DFT results

Ru on a lattice site (RuAg) in fcc silver was studied in r2SCAN, where its local magnetic moment on the solute atom equals 1.6 Bohr magnetons and its ΔM_tot (defective minus pristine cell) equals 1.5 Bohr magnetons.
Within RPBE, Rh on a lattice site (RhNi) in Ni (nickel) in Fm-3m is found to have a local magnetic moment on the solute atom of 0.6 Bohr magnetons and a ΔM_tot (defective minus pristine cell) of 0.2 Bohr magnetons.
Within RPBE, the vacancy–Mn complex (VCu–MnCu) in Cu (copper) in Fm-3m (at the lowest point of the migration energy curve) is found to have a local magnetic moment on the solute atom of 3.8 Bohr magnetons and a ΔM_tot (defective minus pristine cell) of 4.4 Bohr magnetons.
Cr on Ni's site next to a vacancy of Ni in MnP-type NiSi in Pnma (in the lowest form on its migration path) was studied in PBEsol (remark: not checked against measurements), where its local magnetic moment on the solute atom equals 0.0 Bohr magnetons and its ΔM_tot (defective minus pristine cell) equals 0.0 Bohr magnetons.
Within RPBE, Ag on a lattice site (AgFe) in ferrite (iron) is found to have a local magnetic moment on the solute atom of 0.1 Bohr magnetons and a ΔM_tot (defective minus pristine cell) of 1.0 Bohr magnetons.
The vacancy–O complex (VN–ON) in WC-type tantalum nitride (at the lowest point of the migration energy curve) was studied in PBEsol (remark: not checked against measurements), where its local magnetic moment on the solute atom equals 0.0 Bohr magnetons and its ΔM_tot (defective minus pristine cell) equals 0.0 Bohr magnetons.
Zn on a lattice site (ZnCo) in α-cobalt was studied in RPBE, where its local magnetic moment on the solute atom equals -0.1 Bohr magnetons and its ΔM_tot (defective minus pristine cell) equals -2.4 Bohr magnetons.
Within r2SCAN, Re on a lattice site (ReAu) in Au (gold) in Fm-3m is found to have a local magnetic moment on the solute atom of 2.1 Bohr magnetons and a ΔM_tot (defective minus pristine cell) of 2.6 Bohr magnetons.
Au on Ti's site next to a vacancy of Ti in alpha-Ti in P63/mmc (in the lowest form on its migration path) was studied in r2SCAN, where its local magnetic moment on the solute atom equals 0.0 Bohr magnetons and its ΔM_tot (defective minus pristine cell) equals 0.4 Bohr magnetons.
Cr on a lattice site (CrRh) in Rh (rhodium) in Fm-3m was studied in r2SCAN, where its local magnetic moment on the solute atom equals 2.5 Bohr magnetons and its ΔM_tot (defective minus pristine cell) equals 0.5 Bohr magnetons.
Within r2SCAN, vanadium (V, which isn't a vacancy) on Ta's site in Ta in Im-3m is found to have a local magnetic moment on the solute atom of 1.5 Bohr magnetons and a ΔM_tot (defective minus pristine cell) of 1.5 Bohr magnetons.
Within RPBE, Mn on a lattice site (MnRu) in hcp ruthenium is found to have a local magnetic moment on the solute atom of 2.2 Bohr magnetons and a ΔM_tot (defective minus pristine cell) of 1.4 Bohr magnetons.